Computed values

rev-vdW-DF2 run on the reaction SiH3Cl* → SiH2Cl* + H* on Si-terminated Mo3Si(110) precovered with 3.7 N(CH3)2 per nm², 1.35 nm² cell (remark: this method missed its lab check on clean surfaces' barriers; the layer rearranges into a higher form than its reference, and a lower one may exist; the search may have missed a lower arrangement of the layer) finished: reverse activation barrier from the separately adsorbed products = 0.08 eV, energy of the transition state relative to the gas-phase reactant = -0.95 eV, energy of the transition state less that on the clean surface, both relative to the gas = 0.46 eV
RPBE//rev-vdW-DF2 run on surface reaction CH₃OH(ads) + O(ads) → CH₃O(ads) + OH(ads) on Mo(110) bearing 10.7 preadsorbed O per nm², supercell area of 1.12 nm² (remark: the layer rearranges into a lower form than its reference; the layer has a lower arrangement that the search missed; the layer rearranges into a higher form than its reference, and a lower one may exist) finished: reverse activation barrier from the separately adsorbed products = 1.39 eV
rev-vdW-DF2 run on SiH₃Cl* → SiH₂Cl* + H* step on PtSi(011) with Si termination, axes b < a < c, and 5.1 F per nm² preadsorbed, supercell area of 1.58 nm² (remark: this method missed its lab check on clean surfaces' barriers; the surface itself rearranges; the layer rearranges into a higher form than its reference, and a lower one may exist; the products may have a lower form, or attract; the top lies below the separated reactants or products) finished: reverse activation barrier from the separately adsorbed products = -0.29 eV
r²SCAN+rVV10//rev-vdW-DF2 run on reaction Ru(chd)(CO)* → Ru(chd)* + CO* on Ru/Si-terminated CsCl-type RuSi(110) precovered with 14.4 Si per nm², 0.97 nm² cell, chd: 1,3-cyclohexadiene (remark: the same calculation in rev-vdW-DF2 missed its lab check on clean surfaces' barriers; the surface itself rearranges; an adsorbed state may be short-lived; the saddle has no imaginary mode on a rigid slab) finished: reverse activation barrier from the separately adsorbed products = 0.86 eV
r²SCAN+rVV10//rev-vdW-DF2 run on Si₃H₈* dissociation to SiH₃SiH₂SiH₂* and H* on CH₃CH(CH₃)O-precovered (4.4 nm⁻²), Si-terminated C54-TiSi₂(111), supercell area of 1.36 nm² (remark: the same calculation in rev-vdW-DF2 missed its lab check on clean surfaces' barriers; the surface itself rearranges; the layer rearranges into a higher form than its reference, and a lower one may exist; the layer has a lower arrangement that the search missed; the saddle has no imaginary mode on a rigid slab; counts from the reactant's rearranged layer; the top may be too high, as its layer is in a higher form than the reactant's; the search may have missed a lower arrangement of the layer; the barrier may be too low, as DFT didn't follow the whole path) finished: reverse activation barrier from the separately adsorbed products = 1.52 eV
RPBE//rev-vdW-DF2 run on the reaction SiH4* + Cl* → SiH3* + HCl* on Ru(0001) precovered with 5.9 Cl per nm², 1.02 nm² cell finished: reverse activation barrier from the separately adsorbed products = 1.17 eV
RPBE//rev-vdW-DF2 run on Si₃H₈(ads) → SiH₃SiHSiH₃(ads) + H(ads) on Si-terminated TaSi₂(101̄2), N(CH₃)₂-precovered at 3.9 nm⁻², supercell area of 1.53 nm² (remark: the surface itself rearranges; the layer rearranges into a higher form than its reference, and a lower one may exist; an adsorbed state may be short-lived; the saddle has no imaginary mode on a rigid slab; the saddle is mainly another motion than the bond's breaking) finished: reverse activation barrier from the separately adsorbed products = 1.44 eV
RPBE//rev-vdW-DF2 run on Cl loss from adsorbed NiCl₂ to give NiCl* and Cl* on the Al/Ni termination of NiAl(110) after preadsorption of 12.8 H atoms nm⁻², supercell area of 0.94 nm² (remark: the barrier may be too high, as the path starts above the reactants' lowest state; the saddle has no imaginary mode on a rigid slab; the layer rearranges into a higher form than its reference, and a lower one may exist) finished: reverse activation barrier from the separately adsorbed products = 0.56 eV, energy of the transition state relative to the gas-phase reactant = -1.41 eV, energy of the transition state less that on the clean surface, both relative to the gas = 0.22 eV
rev-vdW-DF2 run on the reaction SiH3Cl* → SiH2Cl* + H* on Si-terminated tetragonal WSi2(112) precovered with 18.5 W per nm², 1.24 nm² cell (remark: this method missed its lab check on clean surfaces' barriers; an adsorbed state may be short-lived; the surface itself rearranges; the layer rearranges into a higher form than its reference, and a lower one may exist; the layer is metastable; only an estimate, as no saddle converged; a reactant or product has no intact minimum) finished: reverse activation barrier from the separately adsorbed products = 1.44 eV
r²SCAN+rVV10//rev-vdW-DF2 run on the reaction SiH3Cl* → SiH3* + Cl* on Si-terminated IrSi(011) (axes b < a < c) precovered with 4.4 PF3 per nm², 1.57 nm² cell (remark: the same calculation in rev-vdW-DF2 missed its lab check on clean surfaces' barriers; an adsorbed state may be short-lived; only an estimate, as no saddle converged) finished: reverse activation barrier from the separately adsorbed products = 1.13 eV
RPBE//rev-vdW-DF2 run on reaction CH3* → CH2* + H* on Si-terminated NbSi2(10-12) precovered with 7.8 CH3 per nm², supercell area of 1.53 nm² (remark: the surface itself rearranges; an adsorbed state may be short-lived; the layer rearranges into a higher form than its reference, and a lower one may exist; may include a further rebuilding of the surface) finished: reverse activation barrier from the separately adsorbed products = 0.83 eV
optB88-vdW//rev-vdW-DF2 run on surface step Si₃H₈(ads) → SiH₃SiH₂(ads) + SiH₃(ads) on Co/Si-terminated CoSi(100) with a preadsorbed acac coverage of 2.6 nm⁻², 1.56 nm² cell, acac: acetylacetonate (remark: the same calculation in rev-vdW-DF2 missed its lab check on clean surfaces' barriers) finished: reverse activation barrier from the separately adsorbed products = 0.71 eV, energy of the transition state relative to the gas-phase reactant = -0.38 eV
r²SCAN+rVV10//rev-vdW-DF2 run on dissociation of adsorbed SiH₃Cl into SiH₂Cl* and H* on the Ni/Si-terminated (111) surface of NiSi at a Cp precoverage of 1.9 nm⁻², supercell area of 1.54 nm² (remark: the same calculation in rev-vdW-DF2 missed its lab check on clean surfaces' barriers; the surface itself rearranges) finished: reverse activation barrier from the separately adsorbed products = 1.37 eV, energy of the transition state relative to the gas-phase reactant = -0.48 eV
RPBE//rev-vdW-DF2 run on HCOOH* → HCO* + OH* elementary step on iridium (211) with 1.6 acac ligands per square nanometre, 1.82 nm² cell, acac: acetylacetonate (remark: the layer has a lower arrangement that the search missed; counts from the reactant's rearranged layer; the top may be too high, as its layer is in a higher form than the reactant's; the search may have missed a lower arrangement of the layer) finished: reverse activation barrier from the separately adsorbed products = 1.65 eV
rev-vdW-DF2 run on the reaction TaI2* → TaI* + I* on Al-terminated Al3Ta(110) precovered with 9.3 C per nm², 1.4 nm² cell (remark: this method missed its lab check on clean surfaces' barriers; the surface itself rearranges; the layer rearranges into a lower form than its reference; the layer has a lower arrangement that the search missed; counts from the reactant's rearranged layer; the top may be too high, as its layer is in a higher form than the reactant's; the search may have missed a lower arrangement of the layer; may include a further rebuilding of the surface) finished: reverse activation barrier from the separately adsorbed products = 1.21 eV
RPBE//rev-vdW-DF2 run on SiH₃Cl(ads) → SiH₂Cl(ads) + H(ads) on Si-terminated CoSi₂(111), PF₃-precovered at 1.8 nm⁻², supercell area of 1.12 nm² (remark: the saddle is mainly another motion than the bond's breaking; DFT didn't follow the whole path) finished: reverse activation barrier from the separately adsorbed products = 1.31 eV